Computed values

- Mg2CdZn2Te5 (No. 44), (010)-oriented surface, t_film = 6.7 Å: DFT (PBEsol) ionization potential 5.37 eV